Simulation summary

## orthorhombic AgAlTeSe [No. 24]
WC results
remark: doubtful: it includes the strain energy of another functional's geometry
energy relative to the composition-weighted average of AgAlTe$_{2}$ and AgAlSe$_{2}$ in their I$\bar{4}$2d forms: 15.80 meV atom⁻¹